Calculations on a substrate-free film with 10 layers of cations cut parallel to (010) from a theta-phase Al₂O₃ crystal (C2/m) (planes indexed using lattice constants 11.8, 2.9, 5.6 Å, after adsorption of 6 H₂O on each face of the 64 Å² cell) with r2SCAN+rVV10 (remark: not checked against measurements) yield an energy relative to the bulk α (corundum, R-3c) phase and free H2O at 0 K of 5.0 meV per cation and an energy of the crystal that it was cut from relative to the bulk α (corundum, R-3c) phase of 76.9 meV per cation.